Simulation summary

We ran r2SCAN on trigonal CdMnS2 (space group P-3m1) (remark: not the ground state) and found that its cell volume per atom is 19.1 Å³/atom.
We ran PET-MAD-S 1.6 (machine-learned potential) on C14 ZrOs2 (+2.4% biaxial strain in the (0001) plane) and found that its strain energy per atom is 25.48 meV/atom and its average of the two in-plane principal stresses (tension taken as positive) is 9.478 GPa.